Computed values

A surface Si atom (bonded to 3 Si, and to O of the adsorbate; level with the adsorbate-free surface's top heavy atom) beside reacted benzaldehyde (turned into C7H7O (with H from the slab, on Si)) on Si(100)-(2×1) with the dangling bond of every dimer atom saturated by one H (θ = 0.85 nm⁻²) was studied in r2SCAN ΔSCF on r2SCAN+rVV10 geometries (remark: its lab check passed, but had no case like this; other products may be lower), where its core-level Si 2p3/2 binding energy (from the vacuum level of the adsorbate-free surface, calibrated to one measured line) equals 104.71 eV, its core-level Si 2p3/2 binding-energy shift (relative to the substrate's own line) equals 0.86 eV, its initial-state part of the Si 2p3/2 shift (relative to the substrate's own line) equals 0.51 eV and its final-state (screening) part of the Si 2p3/2 shift (relative to the substrate's own line) equals 0.35 eV. Within DFT (PBEsol), interstitial Ca in calcium silicide CaSi in Cmcm (remark: not checked against measurements) is found to have an effective formation energy (stoichiometric crystal at 300 °C) of 3.49 eV. the MoOCl3 adsorbate on the mixed molybdenum/nitrogen termination of beta-Mo2N(001) was studied in r2SCAN+rVV10//rev-vdW-DF2 (remark: the same calculation in rev-vdW-DF2 missed its lab check), where its adsorption energy (negative if bound) equals -6.09 eV and its formation energy (against Mo(s), HCl(g), H2O(g) and H2(g)) equals -6.56 eV. the polar Pca2₁ phase of HfO2 with 3.12 cat.% La and 3.12 cat.% Nb (unstressed, one Hf30LaNbO64 SQS, +P to −P along the lowest unconstrained path located, 32 f.u. switched) was studied in DFT-LDA (remark: not checked against measurements), where its switching barrier equals 57.7 meV per formula unit. Intact adsorbed HfI4 on bare Ir(111) surface (θ = 0.98 nm⁻²) was studied in r2SCAN on r2SCAN+rVV10 geometries (remark: partly dissociated, with a bond stretched by over 18%; at best metastable, as a reacted form is lower), where its work function with the adsorbate equals 4.44 eV. The reaction Si-N + CH3OH → Si-OCH3 + H-N of one molecule with one Si-N bond in hydrogenated amorphous silicon nitride (SiN:H) with 20% H (modelled as Si44N62H26) (at one 1.76 Å bond picked as typical, with the attacked Si bonded to 4 N, and the leaving N to 3 Si at angles of 120° and 122° to the bond) was studied in rev-vdW-DF2 on r2SCAN+rVV10 geometries (remark: not checked against measurements; the glass is a bond-switching model; other bonds change too; includes a lasting rearrangement of the glass), where its energy of the molecule beside the bond before it reacts (relative to the free gas and the empty glass) equals 0.74 eV. Within r2SCAN meta-GGA, an In atom (bonded to 5 O; 3.90 Å from the defect) at interstitial H (charge +1; as a hydroxyl; nearest metals Zn at 2.3 Å, In at 2.6 Å, In at 2.7 Å, In at 2.8 Å and In at 2.8 Å) in amorphous indium zinc oxide with an atomic In:Zn ratio of 2:1 (remark: such values missed their lab check, which had only other elements; a learned potential made the glass) is found to have a quadrupole coupling C_Q of ¹¹⁵In of -261 MHz and a field-gradient asymmetry η of 0.14. Within r2SCAN meta-GGA, the Ru vacancy on Ru/Si-terminated Pnma Ru2Si(010) (ideal truncation of the bulk crystal) (remark: this method missed its lab check on pure metals' adatoms; a lower path may exist; may include the magnetism of the slab's underside; uses lower magnetic states in which it wasn't relaxed; this ideal face wouldn't be stable in equilibrium) is found to have a migration barrier (along [100]) of 1.55 eV, an activation energy of diffusion, formation plus migration (along [100], stoichiometric crystal at 300 °C) of 2.30 eV, a migration barrier (across [100]) of 2.22 eV, an activation energy of diffusion, formation plus migration (across [100], stoichiometric crystal at 300 °C) of 2.98 eV and a migration barrier counted from the lowest metastable state on its path (across [100]) of 2.12 eV. Within HSE06 on r2SCAN geometries, a Zn atom (neighbours O at 1.89, 1.91 and 2.01 Å; nearest metal Zn at 2.76 Å; 2.25 Å from the defect) at an O vacancy (charge +1; the missing O was bonded to 1 Ga and 3 Zn; nearest metals Ga at 1.6 Å, Zn at 2.3 Å, Zn at 2.4 Å, Zn at 2.5 Å and Ga at 3.5 Å) in amorphous gallium zinc oxide with an atomic Ga:Zn ratio of 1:2 (remark: a learned potential made the glass; this form is never the stable one in HSE06) is found to have a net s spin on the atom (in its PAW sphere) of 0.023 electrons, a net p spin on the atom (in its PAW sphere) of 0.036 electrons and a net d spin on the atom (in its PAW sphere) of 0.013 electrons. a single P adatom on bare θ-TaN(0001), ending in Ta was studied in transition-state theory on rev-vdW-DF2 (remark: the same calculation in r2SCAN+rVV10 missed its lab check on barriers), where its rate per path of hopping in the easiest direction (25 °C) equals 1.8 s⁻¹, its rate per path of hopping in the easiest direction (100 °C) equals 570 s⁻¹, its rate per path of hopping in the easiest direction (250 °C) equals 410000 s⁻¹ and its rate per path of hopping in the easiest direction (400 °C) equals 1.6e+07 s⁻¹. the isolated neutral Li–Se diatomic system (Li → Se (at rest), vs. E_lab, classical scattering on the repulsive part of V(r), lowest state found) was studied in scalar-relativistic r2SCAN (remark: not checked against measurements), where its nuclear stopping cross section (at 109 eV) equals 28.4 eV Å², its nuclear stopping cross section (at 326 eV) equals 43.7 eV Å², its nuclear stopping cross section (at 1088 eV) equals 58.1 eV Å² and its nuclear stopping cross section (at 3264 eV) equals 64.9 eV Å². Within r2SCAN+rVV10, HfCl4 adsorbed on a full inhibitor layer of butylphosphonic acid (bound by BuPO3H2 + OH* → PC4H10O3* + H2O; 3.3 per nm²) on amorphous HfO2 with 6.7 OH per nm² (1.19 nm² cell) (remark: not checked against measurements; it binds more strongly between the inhibitors; one patch of a glass that a learned potential made) is found to have a molecular adsorption energy (negative if bound) of -1.30 eV. the reaction Si2H6* → SiH3SiH2* + H* on Ru(0001) precovered with 11.8 O per nm² (1.02 nm² cell) was studied in harmonic transition-state theory on rev-vdW-DF2 (remark: this method missed its lab check on clean surfaces' barriers), where its log10 of the backward rate constant in s⁻¹ (300 °C, per site at unit coverages) equals 7.1. Within HSE06 hybrid DFT, anion-substituted wurtzite AlN with 4.17 C and 4.17 O atoms per 100 anion sites (no external stress, supercell composition Al48C2N44O2) (remark: the same calculation in r2SCAN+rVV10 missed its lab check) is found to have an electromechanical coupling kt² of 7.8 %. An In atom (bonded to 6 O; 3.36 Å from the defect) at interstitial H (charge -1; as H on metal; nearest metals Ga at 1.6 Å, In at 2.5 Å, Zn at 3.3 Å, Zn at 3.3 Å and In at 3.3 Å) in a-In–Ga–Zn–O with cation ratio In:Ga:Zn = 2:2:1 was studied in HSE06 on r2SCAN geometries (remark: such values missed their lab check, which had only other elements; a learned potential made the glass; usually not the lowest form at this charge; the sign means little, as η is near 1), where its quadrupole coupling C_Q of ¹¹⁵In equals -277 MHz. D019 Ir3W in P6_3/mmc (geometry optimized at the r²SCAN level) was studied in HSE06 hybrid DFT, where its product ρλ of resistivity and mean free path (constant mean free path, along a) equals 12.3 ×10⁻¹⁶ Ω m², its product ρλ of resistivity and mean free path (constant mean free path, along c) equals 8.85 ×10⁻¹⁶ Ω m² and its product ρλ of resistivity and mean free path (constant mean free path, from the conductivity's mean over directions) equals 10.9 ×10⁻¹⁶ Ω m². H2O on amorphous Si3N4 with fluorine at 4.3 per nm² and NH at 4.3 per nm² (molecular adsorption, coverage 0.86 nm⁻²) was studied in ωB97M-V//r2SCAN+rVV10 (remark: not checked against measurements; one small patch, and a learned potential made the glass; the surface is metastable, as it has a lower form; at best metastable, as a reacted form is lower in r2SCAN+rVV10), where its adsorption energy (negative if bound) equals -0.58 eV. An O atom (bonded to 2 In and 2 Ga; to 2 In and 1 Ga without the defect; 3.14 Å from the defect) at an O vacancy holding one H (charge -1; as H on metal; the missing O was bonded to 2 In, 1 Ga and 1 Zn; nearest metals Ga at 2.1 Å, In at 2.1 Å, Zn at 2.4 Å, In at 2.5 Å and In at 3.6 Å) in a-In–Ga–Zn–O with cation ratio In:Ga:Zn = 3:2:1 was studied in HSE06 on r2SCAN geometries (remark: such values missed their lab check; a learned potential made the glass; metals trap two of the electrons, and in HSE06 such forms are almost never as stable as charge +1; includes a lasting rearrangement of the glass), where its quadrupole coupling C_Q of ¹⁷O equals 3.54 MHz. Within r2SCAN+rVV10, a free-standing (101) film of 4 cation layers cut from polar orthorhombic (Pca21) ZrO2 (polar axis c, with 1 × (OH⁻ added on the positive face and H⁺ added on the negative face) per 37 Å² cell) (remark: not checked against measurements) is found to have a mean bond length of O bound to 2 cations (at the polarization's positive face) of 2.03 Å, a mean Bader charge of O bound to 2 cations (at the polarization's positive face) of -1.28 e, a mean bond length of O bound to 3 cations (at the polarization's positive face) of 2.17 Å, a mean Bader charge of O bound to 3 cations (at the polarization's positive face) of -1.33 e, a mean bond length of OH bound to 2 cations (at the polarization's positive face) of 2.22 Å and a mean Bader charge of OH bound to 2 cations (at the polarization's positive face) of -0.71 e. Within PBE0-D3(BJ)//ωB97X-D3(BJ), gaseous TaH2 (name: tantalum dihydride) (remark: not checked against measurements; a ground state's spin is unsure) is found to have a vertical ionization energy of 7.56 eV, an adiabatic ionization energy of 7.46 eV and an adiabatic electron affinity of 0.79 eV. the reaction Ni(iPr-amd)2* → Ni(CH3CH(CH3)NC(CH3)NC(CH3)CH3)(iPr-amd)* + H* on Al/Ni-terminated NiAl(110) precovered with 21.9 Ni per nm² (1.64 nm² cell, iPr-amd: N,N'-diisopropylacetamidinate) was studied in RPBE//rev-vdW-DF2 (remark: the barrier may be far too high, as the path may not begin at the reactant's lowest pose; the surface itself rearranges; the clean surface was searched harder than the layer; it binds differently on the clean surface), where its energy of the transition state less that on the clean surface, both relative to the gas equals -1.05 eV. t-phase ZrO2 (P42/nmc) with 6.25% Zn (cation-site basis) and 3.12% compensating O vacancies (O-site basis) (0 GPa, Zr30Zn2O62 quasirandom supercell, single configuration) was studied in DFT (PBEsol) (remark: the same calculation in r2SCAN+rVV10 missed its lab check), where its energy relative to the polar Pca21 phase equals -15.9 meV per formula unit. intermetallic CaZn2Al2 in I4/mmm (geometry optimized at the r²SCAN level) was studied in PBEsol + Boltzmann transport with a constant mean free path (remark: the same calculation in r2SCAN missed its lab check), where its apparent carrier density from the size of the mean Hall coefficient at 295 K equals 4.03 ×10²² cm⁻³ and its Hall mobility at 295 K per nm of mean free path equals 1.34 cm²/(V s). Zn incorporated on the Al sublattice in CsCl-type AlRu was studied in DFT (PBEsol) (remark: not checked against measurements), where its isotropic principal value of the elastic dipole (positive if it expands the crystal) equals 0.0 eV. the gas-phase ion-pair formation e⁻ + RuCp(allyl)(CO) → RuCp(CO)⁺ + allyl⁻ + e⁻ was studied in B2GP-PLYP-D3(BJ)//ωB97X-D3(BJ) (remark: not checked against measurements), where its thermochemical threshold energy at 0 K equals 9.86 eV. monoclinic (P21/c) HfO2 with Sc on 6.25% of the cation sites, compensating vacancies on 1.56% of the O sites and uncompensated vacancies on 1.56% of the O sites (stress-free, one quasi-random Hf30Sc2O62 cell) was studied in HSE06 on r2SCAN+rVV10 geometries (remark: not checked against measurements), where its highest filled level relative to the polar Pca21 phase's (aligned at the anions) equals -0.20 eV and its lowest empty level relative to the polar Pca21 phase's (aligned at the anions) equals -0.02 eV. the gas-phase reaction CuCl(NCMe) → CuCl + MeCN (NCMe: acetonitrile) was studied in a collision-limit estimate on ωB97M(2)//PBE0-D3(BJ) (remark: not checked against measurements), where its log10 of an upper bound on the high-pressure rate constant in s⁻¹ (200 °C) equals -3.6, its log10 of an upper bound on the high-pressure rate constant in s⁻¹ (300 °C) equals 0.1 and its log10 of an upper bound on the high-pressure rate constant in s⁻¹ (400 °C) equals 2.7. Within r2SCAN ΔSCF on r2SCAN+rVV10 geometries, a surface Mo atom (bonded to H and 10 Mo, and to C of the adsorbate; level with the adsorbate-free surface's top heavy atom; one of 2 alike) beside the adsorbed product of the step NMe2* → MeN=CH2* + H* (earlier: NMe2 is adsorbed alone) on bare Mo(110) surface (θ = 0.89 nm⁻²) (remark: its lab check passed, but had no case like this; the product may have lower forms) is found to have a core-level Mo 3d5/2 binding energy (from the Fermi level, calibrated to one measured line) of 227.74 eV, a core-level Mo 3d5/2 binding-energy shift (relative to the substrate's own line) of -0.16 eV, an initial-state part of the Mo 3d5/2 shift (relative to the substrate's own line) of -0.02 eV and a final-state (screening) part of the Mo 3d5/2 shift (relative to the substrate's own line) of -0.14 eV. Within HSE06 hybrid DFT, N on O's site in alpha-quartz GeO2 in P3121 (charge +1, spin 1, about C1 symmetry, nucleus: N with 2 Ge at 1.93 to 1.95 Å, part of the defect and with the most spin) (remark: a lower, rearranged state exists) is found to have a principal ¹⁴N hyperfine value (smallest in size) of -13.7 MHz, a principal ¹⁴N hyperfine value (middle in size) of 51.7 MHz, a principal ¹⁴N hyperfine value (largest in size) of 54.0 MHz and a core-polarization part of the isotropic ¹⁴N hyperfine coupling of -44.9 MHz. the gas-phase dissociative electron attachment e⁻ + Rh(acac)(C4H6) → Rh(C4H6)⁻ + acac (acac: acetylacetonato, ligand: butadiene) was studied in r2SCAN-D4//ωB97X-D3(BJ) (remark: not checked against measurements; a ground state's spin is unsure), where its thermochemical threshold energy at 0 K equals 4.03 eV. Within r2SCAN meta-GGA, an O atom (bonded to 3 Ga and 1 Zn; to 3 Ga without the defect; 2.60 Å from the defect) at an O vacancy holding two H (charge +2; as one H on metal and a hydroxyl; the missing O was bonded to 2 Ga and 2 Zn; nearest metals Ga at 1.8 Å, Zn at 2.2 Å, Ga at 2.3 Å, Zn at 2.5 Å and Ga at 3.2 Å) in amorphous Ga-Zn oxide (Ga:Zn = 5:1) (remark: such values missed their lab check; a learned potential made the glass; the sign means little, as η is near 1) is found to have a quadrupole coupling C_Q of ¹⁷O of 2.25 MHz and a field-gradient asymmetry η of 0.99. Within scalar-relativistic r2SCAN, the isolated neutral Cr–Ir diatomic system (most stable electronic state found, plus sign indicates excess positive charge on the Ir side) is found to have a dipole moment (0.7 Å apart) of -2.31 D, a dipole moment (0.8 Å apart) of -2.02 D, a dipole moment (0.9 Å apart) of -2.02 D, a dipole moment (1 Å apart) of -2.05 D, a dipole moment (1.1 Å apart) of -2.19 D and a dipole moment (1.2 Å apart) of 0.02 D.